the (100) Zn3BeTe4 surface (I-42m, tetragonal) (6.0 Å film) was studied in HISS (remark: doubtful: it includes the strain energy of another functional's geometry), where its surface energy equals 0.9 J/m2.
Within WC, the (11-20) InGeGaTe3 surface (P3m1, trigonal) (6.3 Å film) (remark: doubtful: it includes the strain energy of another functional's geometry) is found to have a surface energy of 0.4 J/m2.
the (100) Al2IrTi surface (I-4m2, tetragonal) (9.7 Å film) was studied in MS-B86bl (remark: doubtful: it includes the strain energy of another functional's geometry), where its surface energy equals 1.9 J/m2.
The (010) surface of PtPdSi (Amm2) (3.7 Å film) was studied in r2SCAN meta-GGA, where its surface energy equals 1.8 J/m2.
The (11-20) surface of ZrV3C4 (R-3m) (7.5 Å film) was studied in DFT-LDA (remark: doubtful: it includes the strain energy of another functional's geometry), where its surface energy equals 3.4 J/m2.
the (110) Co2La6N surface (C2/m, monoclinic) (7.5 Å film) was studied in HSE06 hybrid DFT (remark: doubtful: it includes the strain energy of another functional's geometry), where its surface energy equals 0.6 J/m2.
the (100) Al2Mn3B2 surface (Cmmm, orthorhombic) (5.7 Å film) was studied in HSE06 hybrid DFT (remark: doubtful: it includes the strain energy of another functional's geometry), where its surface energy equals 1.8 J/m2.
Within PET-OMAD-S (machine-learned potential), the (110) surface of ScAuAgGa (F-43m) (9.2 Å film) is found to have a surface energy of 1.1 J/m2.
the (11-20) CuAg surface (R-3m, rhombohedral) (8.3 Å film) was studied in WC (remark: doubtful: it includes the strain energy of another functional's geometry), where its surface energy equals 1.3 J/m2.
the (100) TlKSe2 surface (I4/mcm, tetragonal) (12.0 Å film) was studied in WC (remark: doubtful: it includes the strain energy of another functional's geometry), where its surface energy equals 0.2 J/m2.
Within PET-OMat-S (machine-learned potential), the (110) surface of Sc2RuNi (P4/mmm) (11.2 Å film) is found to have a surface energy of 1.6 J/m2.
Within DFT (PBEsol), the (100) InCuAuPt surface (I-4m2, tetragonal) (8.0 Å film) is found to have a surface energy of 1.4 J/m2.